r²SCAN+U, scaled to measurement gives orthorhombic CdBeS2 (#33) a r2SCAN+U-derived photon energy of Mn(II) emission of 2.24 eV.

r²SCAN+U, scaled to measurement predicts that tetragonal K3Mg2F7 (#139) has a r2SCAN+U-derived photon energy of Mn(II) emission of 2.01 eV.